According to HSE, the O_N-v_N associate in BN [F-43m] (charge +1, spin 1/2, about Cs symmetry, nucleus: B with 4 N at 1.54 to 1.57 Å, 2.3 Å from the atom with the most spin, mean of 2 alike) (remark: this charge is never the stable one; in a test radical the isotropic part was over 25% off the all-electron value) has an isotropic ¹¹B hyperfine coupling constant of 16.2 MHz and a b(¹¹B) (A∥ = a + 2b) of 0.96 MHz.

According to r²SCAN on HSE06 geometries, the B_Al-Y_Al associate in AlN (charge -1, spin 1/2, about Cs symmetry, nucleus: B with 3 N at 1.52 to 1.59 Å and 2 Al at 2.38 to 2.39 Å, part of the defect and with the most spin) (remark: in a test radical the isotropic part was over 25% off the all-electron value) has an isotropic ¹¹B hyperfine coupling constant of 113 MHz and a b(¹¹B) (A∥ = a + 2b) of 31.9 MHz.